Computed values

formula; space group; case; functional; remark; result
monoclinic HfO2; -; C(O)–La(Hf) center, charge -1, at a 4-fold site of O, C1 symmetry, local vibrational mode: the only one, an asymmetric Hf-C-Hf stretch; HSE06 at r2SCAN's lattice; its lab check passed, but had no case like this; wave number within the harmonic approximation 887 cm-1
rutile GeO2; P42/mnm; N on O's site next to N on O's site, charge -1, C1 symmetry, local vibrational mode: the 2nd highest of 2, mainly a stretch of Ge-N; HSE06 at r2SCAN's lattice; "its lab check passed, but had no case like this; may lie within the host's longitudinal optical band"; wave number within the harmonic approximation 875 cm-1
hydroxyl-terminated wurtzite ZnO(0001) with bridging OH at a surface density of 5.6 nm⁻²; -; "surface O atom (bonded to H and Zn, and to Sn of the adsorbate; donating an H bond to O; 0.6 Å above the adsorbate-free surface's top heavy atom) beside the adsorbed product of the step O-H* + Sn(tBu)(NMe2)3 → O-Sn(tBu)(NMe2)2* + HNMe2, coverage 0.92 per nm²"; PBEsol ΔSCF on r2SCAN+rVV10 geometries; "its lab check passed, but had no case like this; the slab has an unscreened polarization field; the slab's own field lowers the top's lines by roughly 0.2 eV against the substrate's; the product may have lower forms"; "binding energy Eb of the oxygen 1s level with respect to the vacuum level of the surface without adsorbates (calibrated to one measured line) 534.42 eV; O 1s CLS relative to the substrate component 0.90 eV"
H_i near the a-Al2O3/1L-MoS2 interface; -; 0.4 Å into the amorphous Al2O3 from interface 1, bonded to 1 O at charge +1, bonded to 1 S at charge -1, Fermi level at the VBM of monolayer MoS2, against H2 molecules; r2SCAN+rVV10; "one site in one model; not checked against measurements"; "formation energy of the defect with charge q = +1 -1.75 eV; formation energy of the defect with charge q = -1 3.02 eV"
gaseous Te(vinyl)Cl; -; name: chloro(vinyl)tellurium; binary-encounter-Bethe (BEB) theory on Hartree-Fock orbitals with an ωB97M-V threshold; this method missed its lab check; total electron-impact ionization cross section at the peak 12.8 Å²
amorphous Ga-Zn oxide (Ga:Zn = 1:5); -; O atom (bonded to 2 Ga and 1 Zn at 1.83 to 2.01 Å), defect-free, quenched sample 4; LAK on r2SCAN geometries; "such values missed their lab check; a learned potential made the glass"; C_Q (e²qQ/h) of ¹⁷O 4.63 MHz
quartz (SiO2); P3221, #154; Hf(Si)–P(Si) center, charge 0, spin 1/2, about C1 symmetry, nucleus: P with 4 O at 1.58 to 1.73 Å, part of the defect and with the most spin; PBEsol on HSE06 geometries; "this charge is never the stable one; the isotropic part lacks core polarization; in a test radical the isotropic part was over 25% off the all-electron value"; "isotropic hfcc a(³¹P) 3284 MHz; axial hyperfine parameter b of phosphorus-31 (with A∥ = a + 2b) 131 MHz"
h-BN; P63/mmc, #194; Al(B)–Si(B) center, at the measured lattice, charge -1; DFT-r2SCAN; such values missed their lab check; "initial-state N 1s core-level binding energy shift relative to the pristine crystal for an atom 1.2 Å from the defect center -2.44 eV; initial-state N 1s core-level binding energy shift relative to the pristine crystal for an atom 1.8 Å from the defect center -1.75 eV; initial-state N 1s core-level binding energy shift relative to the pristine crystal for an atom 2.3 Å from the defect center -1.24 eV; initial-state N 1s core-level binding energy shift relative to the pristine crystal for an atom 2.4 Å from the defect center -1.75 eV; initial-state N 1s core-level binding energy shift relative to the pristine crystal for an atom 3.1 Å from the defect center 0.83 eV; initial-state N 1s ΔBE referenced to the defect-free host (1 atom, distance to defect center 3.2 Å, algebraic minimum over 2 nonequivalent sites at that distance) -1.47 eV"
amorphous In-Ga-Zn oxide (In:Ga:Zn = 5:1:3); -; "In atom (bonded to 6 O; 3.01 Å from the defect) at an O vacancy with one H 3.7 Å away (charge +1; as H on metal; the missing O was bonded to 3 In and 1 Zn; the metals nearest to the vacant site are Zn at 1.6 Å, In at 2.1 Å, In at 2.6 Å, Zn at 3.0 Å and In at 3.0 Å)"; DFT-r2SCAN; "such values missed their lab check, which had only other elements; a learned potential made the glass"; "QCC C_Q for In-115 189 MHz; EFG asymmetry parameter η 0.81"
amorphous In-Ga oxide (In:Ga = 1:2); -; "O atom (bonded to 1 In and 2 Ga; 2.56 Å from the defect) at an O vacancy (charge 0; the missing O was bonded to 1 In and 2 Ga; nearest metals Ga at 1.6 Å, In at 1.7 Å, Ga at 1.9 Å, Ga at 3.0 Å and Ga at 3.4 Å)"; DFT-r2SCAN; "not checked against measurements; a learned potential made the glass; with the core hole its sign may differ"; "initial-state oxygen 1s core-electron binding energy minus its mean value in the film without defects 0.01 eV; initial-state O 1s core-level binding energy shift relative to the same atom in the defect-free structure 0.50 eV"
gas-phase reaction AlH2(iPr-amd) → AlH2(CH3) + CH3CH(CH3)NC(CH3)NCHCH3; -; iPr-amd: N,N'-diisopropylacetamidinate; PBE0-D3(BJ); "the same calculation in ωB97M-V missed its lab check on main-group barriers; the saddle lies below the separated products; a bond opens before this saddle, over an unknown barrier"; ΔS‡(298 K, 1 bar), single step -15 J/(mol K)
4H-SiC; P63mc; Be on Si's site next to Ti on Si's site, 4H polytype, charge -1, spin 1/2, on the hexagonal site of Si and the quasi-cubic site of Si, about C1 symmetry, nucleus: Be with 3 C at 1.82 to 1.84 Å, part of the defect, 2.25 Å from the atom with the most spin; PBEsol on HSE06 geometries; -; "A_iso(⁹Be) 0.44 MHz; ⁹Be dipolar HFC constant A_dip (A∥ = A_iso + 2A_dip) -1.14 MHz; e²qQ/h (⁹Be) 1.39 MHz; N↑ − N↓ in the atom's Voronoi cell 0.049 electrons"
clean buckled-dimer Ge(100)-p(2×2); -; "reaction InMe2* → InMe* + Me* (further dissociation; following InMe3 → InMe2* + Me*; the grafted In is bonded to two Ge of the surface), 1.28 nm² cell"; r2SCAN+rVV10; not checked against measurements; "reaction energy (ΔE_rxn) -0.75 eV; reaction energy to the product, at the best site found -1.08 eV"
reaction Ru(CH2CHCH2)2(cod)* + O* → Ru(CH2CHCH2)(CH2CHCH)(cod)* + OH* on Ru(0001) precovered with 7.5 O per nm²; -; 1.59 nm² cell, cod: 1,5-cyclooctadiene; RPBE//rev-vdW-DF2; -; activation energy relative to the separately adsorbed reactants 1.39 eV
alpha-Al2O3; R-3c; Zn on Al's site next to a vacancy of O, charge 0, spin 1/2, about C1 symmetry, nucleus: Al with 5 O at 1.79 to 1.98 Å, 2.79 Å from the atom with the most spin; DD-PBE0 on HSE06 geometries; -; "²⁷Al nuclear quadrupole coupling constant (NQCC) 6.14 MHz; N↑ − N↓ in the atom's Voronoi cell 0.083 electrons"
wurtzite AlN; -; point defect Zr(Al), charge -1, spin 1, about C3v symmetry, nucleus: Al with 4 N at 1.89 to 1.92 Å, 4.58 Å from the atom with the most spin; DFT-HSE06; -; "²⁷Al nuclear quadrupole coupling constant (NQCC) 2.77 MHz; EFG asymmetry parameter η 0.00; N↑ − N↓ in the atom's Voronoi cell 0.011 electrons; s-orbital spin population in the atom's PAW sphere -0.001 electrons; d-projected spin magnetization within the atom's PAW sphere 0.003 electrons"
NH2/NH-terminated β-Si3N4(0001) (6.0 NH2 nm⁻², 6.0 NH nm⁻²); -; band of the N-H stretch of hydrogen-bonded NH bonded to two Si (one mode per cell) at the reacting site after the step N-H* + HfI4 → N-HfI3* + HI, 1.5 nm² cell; DFT-PBEsol; "not checked against measurements; the product may have lower forms"; absolute IR intensity A per cell (E-field perpendicular to the surface) 51 km/mol
interstitial In near the interface of amorphous HfO2 on amorphous InGaZn4O7; -; 0.4 Å into the amorphous HfO2 from interface 1, bonded to 4 O at charge +3, bonded to 3 O at charge +1; DFT-HSE06; "one site in one model; one charge is only metastable; includes a wider rearrangement of the stack; the defect moves or rebonds away from this site; not converged with the cell's size; this method missed its lab check; includes rebonding"; "vertical charge transition level above the VBM of amorphous InGaZn4O7 (charge +1 → +2) 1.08 eV; relaxation energy after the vertical transition from charge +1 to +2 1.44 eV; ΔQ (+2/+1) 17.0 amu^½ Å"
fluorinated (-111) surface of monoclinic ZrO2 with 18.0 F atoms per nm²; -; ligand transfer F* + NbCl5 → Cl* + NbFCl4, which hands Cl to a top Zr atom (originally bonded to 5 F and 3 O), 1.33 nm² cell; transition-state theory on HSE06-D3(BJ)//r2SCAN+rVV10; "r2SCAN+rVV10 missed its lab check on barriers; a higher saddle may lie on the way; the products lie above the transition state; the starting site has a lower form; the surface is metastable, as it has a lower form"; "log10(rate/s⁻¹) per free site, from the gas at 1 Torr and 150 °C 3.9; log10(rate/s⁻¹) per free site, from the gas at 1 Torr and 250 °C 3.1; log10(rate/s⁻¹) per free site, from the gas at 1 Torr and 350 °C 2.5; log10 of the rate constant (s⁻¹) from the adsorbed state at 150 °C 6.0; log10 of the rate constant (s⁻¹) from the adsorbed state at 250 °C 7.1; log10 of the rate constant (s⁻¹) from the adsorbed state at 350 °C 7.9"
amorphous In-Ga-O with In:Ga = 1:1; -; "O atom (bonded to 4 In; 2.73 Å from the defect) at an O vacancy with one H 2.5 Å away (charge -1; as H on metal; the missing O was bonded to 3 In; the metals nearest to the vacant site are In at 1.6 Å, In at 1.9 Å, In at 2.2 Å, Ga at 3.2 Å and In at 3.5 Å)"; LAK on r2SCAN geometries; "such values missed their lab check; a learned potential made the glass; metals trap two of the electrons, and in HSE06 such forms are almost never as stable as charge +1"; C_Q (e²qQ/h) of ¹⁷O -2.68 MHz
the reaction CH3OH* → CH3* + OH* on Rh(211) precovered with 5.6 Cl per nm²; -; 1.07 nm² cell; harmonic transition-state theory on RPBE//rev-vdW-DF2; -; "decadic logarithm of the forward rate coefficient in s⁻¹ at 200 °C -9.8; decadic logarithm of the forward rate coefficient in s⁻¹ at 300 °C -5.9; decadic logarithm of the forward rate coefficient in s⁻¹ at 400 °C -3.2; log10 of the reverse rate constant in s⁻¹ at 300 °C, per site at unit coverages -2.7; log₁₀ of the reaction probability per gas-surface collision at 300 °C, without blocking by the layer -23.2"
Ir(111) with fcc-site O at one-quarter-monolayer coverage in a (2×2) arrangement; -; "band of the bend of CH bonded to two C and Ru (the 5th highest in wavenumber of 6 such; 2 modes per cell) at the reacting site after the step RuCp2 → Ru(C5H5)* + C5H5*, 1.0 nm² cell"; r2SCAN+rVV10; "such values missed their lab check in r2SCAN+rVV10; the product may have lower forms"; "intensity-weighted average harmonic wavenumber 907 cm-1; harmonic frequency ω of the deuterated analog (D for H) 724 cm-1"
near-interface Ge dangling-bond defect backed by one Ge and two Si at SiO2 on relaxed Si0.5Ge0.5(001); -; 0.9 Å into the Si0.5Ge0.5 from interface 1, total charge 0, reaction: Ge• + NH3 → Ge-NH2 + H; DFT-r2SCAN; "one path at one site in one model; the bonds that change differ from those named; the released atom ends up bonded, not free; not checked against measurements"; "ETS − E(DB⁰) − E(NH3, gas) 0.84 eV; relative energy of the final state (zero: separated neutral dangling bond and NH3 gas molecule) 0.75 eV"
clean hexagonal La2O3(0001); -; ordered monolayer of the amine C10H6F17N (R-NH2 → RNH2*, R = 1H,1H,2H,2H-perfluorodecyl), 3.74 molecules per nm², 2 per cell; r2SCAN+rVV10 on rev-vdW-DF2 geometries; "this kind of calculation missed its lab check; such changes were mostly too negative"; work function shift relative to the uncoated surface, from the vacuum potential step in the absence of band bending -0.33 eV